Crystal & Symmetry & Functional & Electron effective mass [m_e] \\
\hline
Cd1 Sn1 Te4 Tl2 & I-42m, No. 121 & r2SCAN+rVV10 & 0.21 \\
wolframite-type indium vanadate & - & r²SCAN & 2.60 \\
BiGeAsO6 & P312 & r²SCAN & 0.45 \\
Cs1 Ge2 I6 Tl1 & R3, No. 146 & r2SCAN+rVV10 & 0.40 \\
Ag1 La1 O2 & I4$_{1}$/amd, No. 141 & r²SCAN & 0.36 \\
SrP & P-62m & r²SCAN & 0.34 \\
ordered Sn$_{0.5}$Ge$_{0.5}$I$_{2}$ & Pm, No. 6 & r²SCAN & 0.29 \\
O23 Si12 & P1, No. 1 & r²SCAN & 0.76 \\
double perovskite Ca$_{2}$InNbO$_{6}$ & - & r²SCAN & 1.03 \\
BiCl (bismuth monochloride) & C2/m, No. 12 & r2SCAN+rVV10 & 0.28 \\
N2 S1 Th2 & P-3m1, No. 164 & r²SCAN & 0.73 \\
As1 H1 Si1 & Pnma, No. 62 & r²SCAN & 0.38 \\
Na2 O3 Pb2 & C2/m, No. 12 & r²SCAN & 0.62 \\
rhombohedral zinc indium sulfide & R3m, No. 160 & r2SCAN+rVV10 & 0.19 \\
Se2 Tl1 Y1 & R3m, No. 160 & r2SCAN+rVV10 & 0.60 \\
cubic ThTaN$_{3}$ & - & r2SCAN+rVV10 & 0.22 \\